{"compound": "Be₂Mg₂ZnO₅", "space_group": "Imm2, No. 44", "method": "GGA-PBEsol", "theoretical E_gap [eV]": 3.0}
{"compound": "GaInAsBi (11-20) surface", "space_group": "P3m1, No. 156", "system": "8.7 Å film", "method": "DFT-LDA", "mean NN distance [Å]": 2.531, "z_max − z_min of the slab's atomic positions [Å]": 7.258, "separation of the closest pair of atoms [Å]": 2.388}
{"compound": "corundum-type In₂O₃ (0001) surface", "system": "7.4 Å film", "method": "PET-MAD-S 1.6 (machine-learned potential)", "surface energy σ [J/m²]": 1.3}
{"compound": "Li₂HfF₆", "space_group": "P-31m, No. 162", "method": "GGA-PBE", "theoretical largest gap near EF [eV]": 7.574, "theoretical HOMO-LUMO energy gap ΔEHL [eV]": 7.574}
{"compound": "wurtzite CdS", "space_group": "P63mc", "method": "GGA-PBEsol", "ω_max(Γ) of the simulation cell [cm⁻¹]": 300.3}
{"compound": "ScAlN₂", "space_group": "R3m, No. 160", "system": "neutral Al vacancy, 28-atom cell, from the pure elements", "method": "DFT-LDA", "remark": "doubtful: it includes the strain energy of another functional's geometry", "E_form [eV]": 9.1}
{"compound": "Ti₄W₂NbMoSi₈", "space_group": "Amm2, No. 38", "method": "vdW-DF-C09", "near-Fermi-level density of states (DOS, window half-width ≈ 0.4 eV) [states/eV per atom]": 0.457, "ΔE_mix vs. Pmm2 Ti₂WMoSi₄ and Pmm2 Ti₂WNbSi₄ [meV per atom]": -1.079}
{"compound": "TiH₂", "system": "(101) slab, about 8 Å thick, with F for the outermost H", "method": "GGA-PBE", "vertical distance between the top and bottom atoms [Å]": 7.477, "dNN between a substituted site and the rest of the film [Å]": 2.136}
{"compound": "CdO (0 0 1) surface", "space_group": "P4₂/mnm, No. 136", "system": "5.4 Å film", "method": "PBEsol+D3", "remark": "doubtful: it includes the strain energy of another functional's geometry", "surface energy σ [J/m²]": 1.4, "experimental value": "CdO (Fm-3m): mean surface energy 0.5 J/m² (rough surface enthalpy from heat of dissolution of powder, heat of solution calorimetry)"}
{"compound": "SiSn", "space_group": "Cm, No. 8", "system": "Ge incorporated on the Si sublattice (site 5 of 5), 1 in 15", "method": "r²SCAN", "theoretical largest gap near EF [eV]": 0.616, "theoretical HOMO-LUMO energy gap ΔEHL [eV]": 0.616}
{"compound": "wurtzite GeC (10-10) surface", "system": "14.0 Å film, hydrogen-capped", "method": "DFT-LDA", "theoretical E_gap [eV]": 2.5}
{"compound": "Ti₄VN₅ (0 0 1) surface", "space_group": "Immm, No. 71", "system": "14.8 Å film", "method": "r²SCAN", "near-Fermi-level density of states (DOS, window half-width ≈ 0.2 eV) [states/eV per atom]": 0.462}
{"compound": "SnGeSTe", "space_group": "R3m", "system": "Bi substituting for Ge, 1 in 7", "method": "rev-vdW-DF2", "ΔE_sub [eV]": 0.5}
{"compound": "InGaAl₂O₆", "space_group": "R3, No. 146", "system": "neutral O vacancy (4-fold site), 40-atom cell", "method": "GGA-PBE", "mean outward NN displacement Δr around the defect [Å]": -0.053, "maximum displacement of a host atom from its unrelaxed position [Å]": 0.533}
{"compound": "B₂AsSb", "space_group": "R3m, No. 160", "system": "Zn incorporated on the B sublattice (next to 3 As and 1 Sb), 1 in 14", "method": "DFT-LDA", "remark": "doubtful: the k-points may have missed a band edge, or a crossing of bands", "theoretical largest gap near EF [eV]": 0.836, "theoretical HOMO-LUMO energy gap ΔEHL [eV]": 0.000}
{"compound": "alpha-cristobalite SiO₂", "method": "GGA-PBE", "theoretical E_gap [eV]": 6.7, "experimental value": "SiO2 (phase not stated): band gap 8.8 eV (approximate value)"}